r²SCAN+rVV10 gives the reaction EtOH → C2H5O* + H* (by C-H scission; EtOH = ethanol) on clean (0001) surface of ruthenium (1.01 nm² surface unit cell) a Bader charge of the reacting Ru atom at the transition state of 0.07 e, a Bader charge of the reacting C atom at the transition state of -0.16 e and a Bader charge of the reacting H atom at the transition state of -0.04 e.